DFT results

We ran AMSET without the carriers' screening of phonons (r2SCAN's bands fitted to HSE06's, with spin-orbit coupling) on CsAgTe₃ in C2/c and found that its μe (n = 10¹⁹ cm⁻³, 600 K, AMSET) is 70 cm²/Vs. We ran Boltzmann equation in r2SCAN on La₂CuInSe₅ in Pnma and found that its r2SCAN BTE coherent share of κ_lat at 300 K is 28.40 %, its lattice thermal conductivity anisotropy ratio κ_max/κ_min at 300 K (BTE, r2SCAN) is 2.01, its lattice thermal conductivity along the least conductive direction at 300 K (BTE, r2SCAN) is 0.69 W m-1 K-1, its mean fractional phonon linewidth at T = 300 K from r²SCAN Boltzmann transport calculations is 3.93 %, its average κL at 300 K (BTE, r2SCAN) is 0.94 W m-1 K-1 and its isotropically averaged lattice contribution to the thermal conductivity for a crystallite size of 20 nm at 300 K (DFT, r2SCAN) is 0.659 W m-1 K-1. When YInO₃ in Ibca is calculated with r2SCAN, the bulk modulus is 155 GPa. When the (0 1 0) surface of Cu₂SiSeS₂ in Imm2 is calculated with r2SCAN+rVV10, the specific surface energy is 0.54 J m⁻². When V₂WCr in Immm is calculated with r2SCAN, the E_form is 0.01 eV atom⁻¹. When the (21-34) surface of In3GaO6 in R-3 is calculated with r2SCAN, the specific surface energy is 1.31 J m⁻². When Zn2GaO2N in Cmc21 is calculated with phonons at Γ and the response to a field (r2SCAN), the AMSET input static dielectric constant ε0 is 9.8 and the effective POP energy is 69 meV. When the (1 0 0) surface of Hg₂ZnTe₂S in Cmc2₁ is calculated with r2SCAN+rVV10, the specific surface energy is 0.25 J m⁻². When ScIn₃S₆ in R3 (temperature: 300) is calculated with HSE06, the c-axis κl at T = 300 K obtained by solving the BTE at the HSE06 level is 2.87 W m-1 K-1. When lithium niobite (LiNbO₂) is calculated with r2SCANh, of the electrons alone, at long wavelengths, the birefringence δ is 1.332 and the RI is 2.841. We ran Meep, on r2SCAN on Pa₂Co₆B in Fm3̄m (gap: HSE06) and found that its reticle-induced offset in best focus between two pitches is 11.3 nm and its photomask dense-line image contrast is 92.7 %. When the (2 1 1̄) surface of HfZr₄O in C2/c is calculated with r2SCAN, the vacuum work function is 3.31 eV. When PbBi₂Te₄ in R3̄m is calculated with Boltzmann equation in r2SCAN+rVV10, the r2SCAN BTE coherent share of κ_lat at 300 K is 11.00 %, the lattice thermal conductivity anisotropy ratio κ_max/κ_min at 300 K (BTE, r2SCAN) is 2.09, the smallest principal value of the lattice thermal conductivity tensor at 300 K from r²SCAN with van der Waals interactions is 0.74 W m-1 K-1, the mean phonon Γ/ω (r2SCAN+vdW, 300 K) is 2.5 % and the average κL at 300 K (BTE, r2SCAN) is 1.27 W m-1 K-1. When ZnGa₂S₄ in P4̄2m is calculated with DD-r2SCANH with spin-orbit coupling, the calculated bandgap energy is 3.67 eV. We ran HSE06, on the structure from r2SCANh on KTaS₅ in P2₁/c and found that its ε∞ (HSE06) is 5.05. When Zr₃As in P4₂/n is calculated with r2SCAN, the width of the energy window where the principal components of Re ε differ in sign is 0.00 eV, the C* is 5, the L* colour parameter is 78, the a* is 1, the CIELAB b* is 5 and the minimum plasma frequency over polarization directions is 1.39 eV. We ran r2SCAN on the (0001) surface of Zr₂Te₃ in R3̄ and found that its specific surface energy is 0.58 J m⁻². When MoSi2-type FeAl₂ (spin polarization neglected) is calculated with r2SCAN, the E_form is -0.25 eV atom⁻¹. Experiment gives FeAl2 (P-1) a formation enthalpy of -18.9 kcal/mol (298 K). When the (3 1 0) surface of FeCo₄Al in C2/m is calculated with r2SCAN, the specific surface energy is 2.32 J m⁻². When the (1 0 1) surface of Ba₂Si₃O₈ in P2₁/c is calculated with r2SCAN+rVV10 (remark: perhaps lowered by a distortion), the specific surface energy is 1.13 J m⁻². When the (0 1 0) surface of Co₃Ga₂Ge in Cmmm is calculated with r2SCAN, the vacuum work function is 4.72 eV. When the (1 0 0) surface of HfTi₄N in C2/c is calculated with PBEsol, the specific surface energy is 2.19 J m⁻². When NdVO3 in P21/m is calculated with Meep, on r2SCAN+U with the gap of HSE06, the extinction ratio of the wire-grid polarizer at 248 nm is 4.0 dB and the wire grid polariser transmission at 248 nm is 87 %. When wurtz-stannite Cu₂MnSiS₄ is calculated with derived from displacements and Berry phases for the dielectric response (r2SCAN), the average frequency of the IR-active modes is 269 cm⁻¹.